GGA-PBEsol predicts that ordered Sc0.6Ga0.4N in I-4m2 has a frequency of the lowest Γ-point optical mode (negative values denote imaginary frequencies) of 99.62 cm^-1.

MACE-MPA-0 (machine-learned potential) gives MoCoPt2 in P4/mmm a frequency of the lowest Γ-point optical mode (negative values denote imaginary frequencies) of 77.46 cm^-1.

PET-MAD-S 1.6 (machine-learned potential) predicts that Sc3InAlN5 in R3m has a cell volume per atom of 10.9 Å³/atom.

mBJ predicts that carbon in C2/m (under uniaxial strain of -0.5% in the [100] direction) has a harmonic mean of the directional hole effective masses of 0.535 mₑ. In experiments on unstrained C (diamond, Fd-3m), the hole mass is 0.75 m_e (300 K, density-of-states).

HSE06+D3 gives C6H4BrAsO2 in P1 (at 2 GPa) a density of 2.550 g/cm3, a mean nearest-neighbour (NN) spacing of 1.241 angstrom and an As-site bond length averaged over the 3 nearest neighbours of 2.014 angstrom.

GGA-PBEsol predicts that CdRb2GeSe4 in I-4 has a harmonic mean of the directional hole effective masses of 0.646 mₑ.

GW (G₀W₀@r2SCAN) predicts that barium zirconium oxide in I4/mcm has a threshold energy for strong absorption (10 per micrometer) of 5.543 eV, a reflectivity R(λ = 589 nm) of 13.03 %, a n(589 nm) of 2.130, an extinction coefficient at 589 nm of 0.000, a n(193 nm) of 2.771 and an extinction coefficient at 193 nm of 0.539.

r²SCAN gives Au5Ta in P4/mmm (under uniaxial strain of +1.5% in the [100] direction) a lattice parameter c of 11.98 angstrom, a density of 18.36 g/cm3, a mean nearest-neighbour (NN) spacing of 2.877 angstrom, a d_min(Au–first shell) of 2.853 angstrom, a distance from gold to the furthest atom in its first coordination sphere of 2.993 angstrom and an average Poisson strain of -0.574 %.

r2SCAN+SOC gives rock-salt GaAs in Fm-3m a density of states N(E) averaged over approximately E_F ± 0.2 eV of 0.499 states/eV per atom and a ⟨v_F⟩ of 9.261 10⁵ m/s.

HSE06 predicts that ZnInGaSe3Te in P1 (P1 order with 67% unlike pairs) has a computed VBM–CBM gap of 1.86 eV.

PET-OMat-S (machine-learned potential) gives W4Ta5 in I4/mmm a compression modulus of 226 GPa.

PET-MAD-S 1.6 (machine-learned potential) gives SnHg2PbS4 in Pmmm a G_H of 23.21 GPa, a modulus of elasticity (Hill average) of 61.92 GPa, a Poisson's ratio from the Hill-averaged bulk and shear moduli of 0.334, an aggregate compressional wave velocity V_P of 3.495 km/s, a polycrystalline transverse sound velocity of 1.746 km/s and a Debye temperature (elastic) of 204.1 K.